Computed values

We ran r2SCAN on ZrMoSi in No. 69 and found that its calculated E<sub>g</sub> is 0.00 eV. When TaRu2In in Fm-3m is calculated with r2SCAN, the V/N is 15.9 Å³ per atom. We ran r2SCAN+D3(BJ) on Sb<sub>2</sub>Se<sub>2</sub>Te in No. 166 (-1% [11-20] uniaxial strain) and found that its minimum optical phonon frequency ω<sub>min</sub> at the Γ point (imaginary modes negative) is 45.95 cm^-1. We ran r2SCAN+rVV10 on VTiB<sub>2</sub> in No. 38 (external pressure of 10 GPa) and found that its V/N is 9.3 Å³ per atom. We ran SevenNet-0+D3(BJ) (machine-learned potential) on Al2Se5 in C2/m (-3% uniaxial strain along [010], other dimensions held) (remark: without LO-TO splitting) and found that its maximum zone-center phonon frequency (no LO-TO splitting) is 407 cm^-1. When Ti<sub>2</sub>Ge<sub>3</sub>C<sub>5</sub> in No. 156 is calculated with WC (remark: doubtful: it includes the strain energy of another functional's geometry), the formation energy per atom is 0.19 eV per atom. We ran PBEsol on Ti<sub>2</sub>Ru<sub>3</sub>In in No. 123 (remark: without LO-TO splitting) and found that its maximum zone-center phonon frequency (no LO-TO splitting) is 339 cm^-1. When Ba3RhO6 in C2/m is calculated with PBEsol (remark: not the ground state; without LO-TO splitting), the maximum zone-center phonon frequency (no LO-TO splitting) is 662 cm^-1. When TaW<sub>2</sub>Ti in No. 44 is calculated with PBEsol, the V/N is 16.1 Å³ per atom. When Cs<sub>2</sub>NaGaH<sub>6</sub> in No. 225 (lattice fixed to that of Cs<sub>2</sub>NaInH<sub>6</sub>) is calculated with HSE06, the calculated E<sub>g</sub> is 1.83 eV. When Pd2Si (P-62m) is measured, the band gap is 0 eV (a metal, no gap). When palladium silicide in No. 71 is calculated with HSE06, the calculated E<sub>g</sub> is 0.00 eV. When Pb<sub>3</sub>S<sub>2</sub>Se in No. 71 is calculated with PBEsol, the V/N is 26.5 Å³ per atom.